{"compound": "Y3Mg3RhCuGa", "space_group": "P-6", "method": "r2SCAN", "unscreened Drude plasma energy [eV]": 3.49, "lowest bare plasma energy over all polarisations [eV]": 2.75, "lowest plasmon energy ħω_pl [eV]": 12.53, "plasmonic figure of merit −ε′/ε″ at 633 nm": 0.19, "percentage of solar radiation absorbed by an opaque slab [%]": 36, "visible light transmission (VLT) through a 10 nm film [%]": 23}
{"compound": "MgPd5Si", "space_group": "P4/mmm", "method": "r2SCAN", "unscreened Drude plasma energy [eV]": 5.22, "lowest bare plasma energy over all polarisations [eV]": 4.88, "plasmonic figure of merit −ε′/ε″ at 633 nm": 0.19, "percentage of solar radiation absorbed by an opaque slab [%]": 39, "visible light transmission (VLT) through a 10 nm film [%]": 23, "width of the photon-energy range with hyperbolic dispersion [eV]": 0.00}
{"compound": "Ti2WPd", "space_group": "P4/mmm", "method": "r2SCAN", "unscreened Drude plasma energy [eV]": 4.64, "lowest bare plasma energy over all polarisations [eV]": 3.53, "lowest plasmon energy ħω_pl [eV]": 12.72, "plasmonic figure of merit −ε′/ε″ at 633 nm": 0.11, "percentage of solar radiation absorbed by an opaque slab [%]": 38, "visible light transmission (VLT) through a 10 nm film [%]": 15}
{"compound": "TaPt14Cu", "space_group": "P4/mmm", "method": "r2SCAN", "unscreened Drude plasma energy [eV]": 4.69, "lowest bare plasma energy over all polarisations [eV]": 4.12, "plasmonic figure of merit −ε′/ε″ at 633 nm": 0.49, "percentage of solar radiation absorbed by an opaque slab [%]": 27, "visible light transmission (VLT) through a 10 nm film [%]": 14, "width of the photon-energy range with hyperbolic dispersion [eV]": 0.00}
{"compound": "Mg4IrPtSn2 intermetallic", "space_group": "P-6m2", "method": "r2SCAN", "unscreened Drude plasma energy [eV]": 4.48, "lowest bare plasma energy over all polarisations [eV]": 1.05, "lowest plasmon energy ħω_pl [eV]": 14.36, "percentage of solar radiation absorbed by an opaque slab [%]": 48, "visible light transmission (VLT) through a 10 nm film [%]": 32, "width of the photon-energy range with hyperbolic dispersion [eV]": 0.49}
{"compound": "Rh4Pt3Cu intermetallic", "space_group": "C2/m", "method": "r2SCAN", "unscreened Drude plasma energy [eV]": 4.11, "lowest bare plasma energy over all polarisations [eV]": 3.72, "plasmonic figure of merit −ε′/ε″ at 633 nm": 1.1, "percentage of solar radiation absorbed by an opaque slab [%]": 19, "visible light transmission (VLT) through a 10 nm film [%]": 14, "width of the photon-energy range with hyperbolic dispersion [eV]": 0.00}
{"compound": "SrCaIrGa intermetallic", "space_group": "R3m", "method": "r2SCAN+rVV10", "unscreened Drude plasma energy [eV]": 3.47, "lowest bare plasma energy over all polarisations [eV]": 3.12, "lowest plasmon energy ħω_pl [eV]": 6.96, "percentage of solar radiation absorbed by an opaque slab [%]": 42, "visible light transmission (VLT) through a 10 nm film [%]": 34, "width of the photon-energy range with hyperbolic dispersion [eV]": 0.00}
{"compound": "BaZn2AlSn intermetallic", "space_group": "I4mm", "method": "r2SCAN", "unscreened Drude plasma energy [eV]": 4.52, "lowest bare plasma energy over all polarisations [eV]": 4.18, "lowest plasmon energy ħω_pl [eV]": 11.53, "percentage of solar radiation absorbed by an opaque slab [%]": 44, "visible light transmission (VLT) through a 10 nm film [%]": 20, "width of the photon-energy range with hyperbolic dispersion [eV]": 0.00}